Simulation summary

| Formula | Case | Functional | Remark | Shortest Ag-Ru distance from the solute [Å] | Shortest Ag-Ti distance from the solute [Å] | Shortest Ag-N distance from the solute [Å] | q_Bader of the Ag solute [e] | Magnetic moment of the Ag solute (Hirshfeld) [μB] | Voronoi atomic volume of segregated Ag [Å^3] |
|---|---|---|---|---|---|---|---|---|---|
| Ag at the coincidence interface of Ru(0001) with Ti-terminated TiN(111) | most stable site, one solute atom per 1.01 nm², matched at 16:13 surface cells, rotated by 13.9°, TiN strained by 0.3% and 0.3% | DFT-r2SCAN | an idealized interface, with no sites tried inside the TiN | 2.70 | 2.78 | 3.30 | -0.45 | 0.00 | 14.8 |